First-principles data

Within rev-vdW-DF2, the band of the umbrella of CH3 bonded to Si (3 modes per cell) at the reacting site after the step Si-H* + SiMe3(NMe2) → Si-SiMe3* + HNMe2 on Si(110), with one H on each top Si atom (1.3 nm² cell) (remark: the product may have lower forms) is found to have a harmonic wavenumber (intensity-weighted mean) of 1229 cm-1.

C on Si's site next to Zr on Si's site in α-quartz SiO2 (space group P3221) (charge 0, C1 symmetry, local vibrational mode: the 2nd highest of 5, mainly a stretch of O-C, in a phonon gap) was studied in PBEsol at r2SCAN's lattice (remark: its lab check passed, but had no case like this; the structure may be metastable in r2SCAN), where its harmonic wavenumber equals 1004 cm-1.